compound	space group	system	functional	remark	result
amorphous HfO2 on amorphous In2O3	-	O atom (bonded to 1 O at 1.42 Å and 2 In at 2.20 to 2.22 Å; 3.6 Å from the defect's centre; 3.1 Å into the amorphous In2O3 from the interface) at an In vacancy with added 3 H (charge +6; 3.0 Å into the amorphous In2O3 from the interface) in a stack	HSE06 ΔSCF	atoms' shifts narrowly missed their lab check; one small model of the interface; includes a wider rearrangement of the stack; an unsure alignment	O 1s binding energy shift relative to the average inside the defect-free amorphous In₂O₃ 2.94 eV
Nb4N3	I4/mmm	Li migration by the vacancy mechanism, on Nb's site, paired with a vacancy of Nb	DFT-r2SCAN	this method missed its lab check	activation energy of diffusion at a fixed vacancy concentration 3.57 eV
reaction Ru(chd)(CO)3* → Ru(chd)(CO)2* + CO* on Ru(10-15) precovered with 5.9 O per nm²	-	1.69 nm² cell, chd: 1,3-cyclohexadiene	harmonic transition-state theory on optB88-vdW//rev-vdW-DF2	the same calculation in rev-vdW-DF2 missed its lab check on clean surfaces' barriers; a ligand is bound by another atom than usual; the layer rearranges into a higher form than its reference, and a lower one may exist; an adsorbed state may be short-lived; the search may have missed a lower arrangement of the layer; may be too fast, as any rise to the separated fragments isn't counted	log₁₀ of the forward rate constant k_f (s⁻¹) at 200 °C 12.1; log₁₀ of the forward rate constant k_f (s⁻¹) at 300 °C 12.2; log₁₀ of the forward rate constant k_f (s⁻¹) at 400 °C 12.3
CH₂CCH adsorbate on Pt(111)	-	-	rev-vdW-DF2	-	minimum adsorbate–surface C–Pt distance 2.00 Å; C–H bond length in the adsorbate 1.10 Å; largest C-C bond length inside the adsorbate 1.46 Å
clean Y₂O₃(111) slab with the bixbyite structure	-	ligand transfer O* + CCl4 → O-CCl3* + Cl*, which hands Cl to a top Y atom (originally bonded to 5 O), A = 1.94 nm² per surface cell	transition-state theory on rev-vdW-DF2//r²SCAN+rVV10	not checked against measurements; a lower path may exist; the ligand ends on another atom	common logarithm of the elementary-step rate constant in s⁻¹ at 150 °C, referenced to the adsorbed state 7.9; common logarithm of the elementary-step rate constant in s⁻¹ at 250 °C, referenced to the adsorbed state 9.0; common logarithm of the elementary-step rate constant in s⁻¹ at 350 °C, referenced to the adsorbed state 9.7
corundum (aluminium oxide)	-	point defect As_{Al}, total magnetic moment 0 μB for q = -2 and 1 μB for q = -3	DD-r²SCAN	one charge is never the lowest (negative U)	ΔQ (-2/-3) 3.36 amu^½ Å; largest shift in atomic position between the relaxed -2 and -3 charge states 0.29 Å
V_O + N near the interface of a-HfO₂ on a-SiO₂ (model 2)	-	0.3 Å into the a-HfO₂ from interface 1	DFT-r2SCAN	one site in one model; the same calculation in HSE06 missed its lab check	Fermi level above the amorphous HfO₂ VBM at which charge states +1 and 0 have equal formation energy 1.34 eV; Fermi level above the amorphous HfO₂ VBM at which charge states 0 and -1 have equal formation energy 1.77 eV
aqueous conversion of [Hg(C2H7NO)2]²⁺ (roughly seesaw, singlet, ligand bound by 2 alcohol OH and 2 amine N, protonated at coordinated alcohol O ×2) to [Hg(C2H7NO)2(H2O)]²⁺ (seesaw, singlet, ligand bound by 1 alcohol OH and 2 amine N, protonated at alcohol O and coordinated alcohol O)	-	balanced by liquid water; ligand, in any protonation state: ethanolamine	PBE0-D3(BJ)/SMD//B3LYP-D4 with no outer waters	not checked against measurements	ΔG°(25 °C) 12.8 kJ/mol
freestanding (1̄11)-oriented monoclinic HfO₂ (P21/c) thin film with a thickness of 6 cation layers	-	with 2 H2O taken up on each face, doped with 1 Al for Hf and 1 interstitial H per 44 Å² cell, dopants in the outermost cation layer	r²SCAN+rVV10	not checked against measurements; sensitive to the arrangement of H; the k-mesh can miss a band edge	IP (surface near the dopants) 6.05 eV; ionisation potential of the surface furthest from the dopants 6.23 eV; dopant-side electron affinity 1.73 eV; EA (far face) 1.91 eV; computed E_gap (counting any surface states) 4.33 eV
Ta substituting for Si at the (113) twin boundary in C54 TiSi2	-	substituting on the most open Si site, one solute atom per 0.72 nm², with a the shortest axis and c the longest	DFT-r2SCAN	not checked against measurements	solute segregation energy, referenced to a substitutional site in bulk TiSi₂ (negative values favour segregation) -2.02 eV
wurtzite GaN	P63mc	Al on Ga's site next to Si on Ga's site, charge +1, Cs symmetry, atom: the defect's Al, with 4 N as neighbours	DFT-r2SCAN	further local modes may be missing	Einstein wavenumber ν̃_E in the stiffest direction with the remaining atoms held fixed 477 cm^-1; ν̃_E (intermediate-stiffness axis, all other atoms fixed) 460 cm^-1; single-atom vibrational frequency in the softest direction with all other atoms frozen 432 cm^-1
single Zn adatom at an A step (with a square microfacet) of Cu(111)	-	-	transition-state theory on RPBE with r²SCAN+rVV10's prefactor	the same calculation in r2SCAN+rVV10 missed its lab check on barriers	hop frequency per pathway for crossing the descending step at 25 °C 5.8e+09 s⁻¹; hop frequency per pathway for crossing the descending step at 100 °C 1.9e+10 s⁻¹; hop frequency per pathway for crossing the descending step at 250 °C 7.6e+10 s⁻¹